First-principles data

ZnS (zinc monosulfide) (space group P3m1) | r²SCAN | DOS effective mass md* of the conduction band: 0.20 m0 | NC (300 K): 2.3e+18 per cm³ | energy distance from the lowest conduction band to the next: 0.03 eV | mh: 1.4 m0 | m*_DOS,h: 1.8 m0 | effective density of states at the valence band edge at 300 K: 6.1e+19 per cm³ [measured: ZnS (phase not stated): hole mass = 0.57 m_e (weighted average)]
Hf2 In3 Ir2 Ti1 (space group Amm2) | r²SCAN | plasma frequency: 2.38 eV | square root of the mean-square Fermi velocity: 3.81 ×10⁵ m/s | interconnect figure of merit ρλ: 36.3 ×10⁻¹⁶ Ω m² | minimum plasma energy ħω_p: 1.64 eV | ħω_p (max): 3.27 eV | resistivity–mean free path product along the best axis: 20.8 ×10⁻¹⁶ Ω m²
Ag5 Au1 Sr6 (space group Cmmm) | r²SCAN | theoretical band-gap energy: 0.00 eV
CoRh2 (space group P-3m1) | r²SCAN | theoretical band-gap energy: 0.00 eV
Ag2 Au5 Ga1 (space group Pbam) | r²SCAN | avg. Bader charge (Ag): 0.27 e | avg. Bader charge (Au): -0.26 e | avg. Bader charge (Ga): 0.75 e
C15H11BF2N2 (space group C2/c) | r²SCAN+rVV10 shifted to the HSE06 gap | long-wavelength refractive index: 1.97 | clamped-ion dielectric permittivity ε(∞): 3.87 | real refractive index (589 nm): 2.46 | long-wavelength birefringence: 0.669 | birefringence value (Δn) at λ = 589 nm: 1.681 | E_onset (direct absorption, α = 1/μm): 2.33 eV
As2 Sr1 Zn2 (space group I4/mmm) | r²SCAN shifted to the HSE06 gap | theoretical absorption onset relative to the band gap: 0.71 eV | E_onset (direct absorption, α = 10/μm): 2.48 eV | α at 589 nm (direct transitions only): 5.8 per μm | ideal PCE at 0.5 μm absorber thickness (direct transitions only): 12.9 %
LaNiRhSnP (space group P4/nmm) | r²SCAN | average QTAIM atomic volume of La: 20.5 Å³ | average QTAIM atomic volume of Ni: 12.7 Å³ | average QTAIM atomic volume of Rh: 20.9 Å³ | average QTAIM atomic volume of Sn: 19.9 Å³ | average QTAIM atomic volume of P: 18.0 Å³